DFT results

Formula & Symmetry & System & Functional & Result & experiment \\
\hline
Cu3Au-type Pt$_{3}$Ti & - & - & CHGNet 0.3.0 (machine-learned potential) & lowest zone-center optical phonon frequency (negative if imaginary) 56.00 1/cm & - \\
ω-Ta & - & - & r2SCAN & lowest zone-center optical phonon frequency (negative if imaginary) -99.83 1/cm & - \\
trigonal SnSi$_{4}$C$_{5}$ & P3m1 & - & PBEsol & lowest zone-center optical phonon frequency (negative if imaginary) 99.74 1/cm & - \\
rhombohedral Al$_{7}$GaZn$_{4}$ & R3m & - & MACE-MPA-0 (machine-learned potential) & lowest zone-center optical phonon frequency (negative if imaginary) 32.42 1/cm & - \\
orthorhombic ZrSi & Cmmm & - & PBE & lowest zone-center optical phonon frequency (negative if imaginary) 107.1 1/cm & - \\
ZnB₂ZrO₆ & R3̄, #148 & - & MACE-MPA-0 (machine-learned potential) & lowest zone-center optical phonon frequency (negative if imaginary) 139.5 1/cm & - \\
tetragonal TiHfN$_{2}$ & P4/mmm & ε$_{biax}$ = +1% in the (001) plane & PBEsol & lowest zone-center optical phonon frequency (negative if imaginary) 203.0 1/cm & - \\
V4NbN5 & R-3m & - & GFN1-xTB (tight binding) & lowest zone-center optical phonon frequency (negative if imaginary) 80.42 1/cm & - \\
orthorhombic Hg$_{3}$CdSeTe$_{3}$ & Pmm2 & - & MACE-MPA-0 (machine-learned potential) & lowest zone-center optical phonon frequency (negative if imaginary) 22.91 1/cm & - \\
monoclinic NiMgO$_{2}$ & C2/m & - & rigid-ion Morse (force field) & lowest zone-center optical phonon frequency (negative if imaginary) 153.8 1/cm & - \\
fluorite-type SrCl2 & Fm-3m & - & r²SCAN+D3(BJ)-ATM & lowest zone-center optical phonon frequency (negative if imaginary) 144.5 1/cm; average high-frequency dielectric constant 2.787; isotropically averaged refractive index n(λ → ∞) 1.669; Δn (n$_{e}$ − n$_{o}$) 0.000 & electronic permittivity 2.7 (fluorite, 80 K), refractive index 1.65 (at 589 nm) \\
orthorhombic ZrHf$_{2}$O$_{6}$ & Immm & - & r2SCAN & lowest zone-center optical phonon frequency (negative if imaginary) 87.74 1/cm & - \\